Computed values

According to DFT (r2SCAN), KLi2Gd2As3 in P-6m2 has a crystal density of 5.10 g/cm3, an E_compound − E_competing phases of 67 meV/atom, a cohesive energy (E_coh) of 3.75 eV atom⁻¹ and a DOS at EF of 0.02 per eV per atom.